Calculated properties

trinickel silicide (Ni3Si) (space group Pm-3m), Ar at a vacancy trap on the Si sublattice, Ar next to 12 Ni
functional: r2SCAN
Ar vibrational energy ħω (lowest of three modes, frozen host lattice): 22 meV
energy quantum of the second-highest of the three localised argon vibrations with the host held fixed: 22 meV
highest of the three localised-mode energies of argon (frozen host): 22 meV

tungsten mononitride (WN) (space group Pm-3m), Ar at a vacancy trap on the N sublattice, Ar next to 4 W and 8 N
functional: r2SCAN
Ar vibrational energy ħω (lowest of three modes, frozen host lattice): 12 meV
energy quantum of the second-highest of the three localised argon vibrations with the host held fixed: 45 meV
highest of the three localised-mode energies of argon (frozen host): 45 meV